crystal; symmetry; system; theory; remark; result
hexagonal GaN; -; (C_N–Sc_Ga) defect complex; r2SCAN meta-GGA; -; "lowest energy found relative to the nearest pair (charge -1, 3.23 Å apart) -0.67 eV; lowest energy found relative to the nearest pair (charge -1, 3.73 Å apart) -0.52 eV; lowest energy found relative to the nearest pair (charge -1, 3.74 Å apart) -0.49 eV; lowest energy found relative to the nearest pair (charge -1, 4.54 Å apart) -0.47 eV"
2H-AlN; -; (C_N–v_Al) defect complex; r2SCAN meta-GGA; "C_N–v_Al(-4) may not be converged; C_N–v_Al can rearrange into a lower defect"; "lowest energy found relative to the nearest pair (charge -4, 3.08 Å apart) -0.55 eV; lowest energy found relative to the nearest pair (charge -4, 3.64 Å apart) -0.78 eV; lowest energy found relative to the nearest pair (charge -4, 4.37 Å apart) -0.92 eV"
m-ZrO2; -; (Ca_Zr–Sr_Zr) defect complex; r2SCAN meta-GGA; -; lowest energy found relative to the nearest pair (charge -4, 4.56 Å apart) -0.20 eV
β-Ga2O3; C2/m; Li on Ga's site next to S on O's site; r2SCAN meta-GGA; -; "lowest energy found relative to the nearest pair (charge -2, 3.3 Å apart) 0.37 eV; lowest energy found relative to the nearest pair (charge -2, 3.55 Å apart) 0.36 eV; lowest energy found relative to the nearest pair (charge -2, 4.29 Å apart) 0.45 eV; lowest energy found relative to the nearest pair (charge -2, 4.49 Å apart) 0.36 eV"
theta-Al2O3; C2/m; Si on Al's site next to Si on Al's site; r2SCAN meta-GGA; -; lowest energy found relative to the nearest pair (charge +2, 4.17 Å apart) -0.08 eV
monoclinic HfO2; P21/c; In on Hf's site next to a vacancy of O; r2SCAN meta-GGA; -; "lowest energy found relative to the nearest pair (charge +1, 3.57 Å apart) 0.60 eV; lowest energy found relative to the nearest pair (charge +1, 3.73 Å apart) 0.70 eV; lowest energy found relative to the nearest pair (charge +1, 3.92 Å apart) 0.61 eV; lowest energy found relative to the nearest pair (charge +1, 4.28 Å apart) 0.64 eV; lowest energy found relative to the nearest pair (charge +1, 4.52 Å apart) 0.64 eV; lowest energy found relative to the nearest pair (charge +1, 4.77 Å apart) 0.61 eV"
zinc-blende InP; -; (N_P–N_P) defect complex; r2SCAN meta-GGA; -; lowest energy found relative to the nearest pair (charge 0, 5.91 Å apart) -0.11 eV
zinc-blende GaAs; F-43m; In on Ga's site next to Mg on Ga's site; r2SCAN meta-GGA; -; lowest energy found relative to the nearest pair (charge -1, 5.67 Å apart) -0.01 eV
4H-SiC; P63mc; Ga on Si's site next to a vacancy of C; r2SCAN meta-GGA; -; lowest energy found relative to the nearest pair (charge -1, 3.61 Å apart) 0.76 eV
diamond (C); -; (P_C–S_C) defect complex; r2SCAN meta-GGA; P_C–S_C(+3) may not be converged; "lowest energy found relative to the nearest pair (charge +3, 2.52 Å apart) -1.42 eV; lowest energy found relative to the nearest pair (charge +3, 2.95 Å apart) -1.74 eV; lowest energy found relative to the nearest pair (charge +3, 3.56 Å apart) -1.93 eV"
bixbyite In2O3; Ia-3; Mg on In's site next to a vacancy of O; r2SCAN meta-GGA; -; "lowest energy found relative to the nearest pair (charge +1, 4.78 Å apart) 0.50 eV; lowest energy found relative to the nearest pair (charge +1, 4.98 Å apart) 0.39 eV"
3C-GaP; -; (O_P–Te_P) defect complex; r2SCAN meta-GGA; -; lowest energy found relative to the nearest pair (charge +2, 5.45 Å apart) 0.10 eV